Na2KSbI6 (R3, #146) | r2SCAN+rVV10 | formation energy -1.04 eV per atom